{"compound": "Si", "system": "Ti at an interstitial site (Ti_i), charge +2, spin 1, about C3v symmetry, nucleus: Si with 4 Si at 2.35 to 2.36 Å, 4.51 Å from the atom with the most spin, mean of 6 alike", "method": "HSE", "local spin population from Voronoi analysis [electrons]": 0.004, "s contribution to the site's PAW-sphere spin magnetisation [electrons]": 0.001}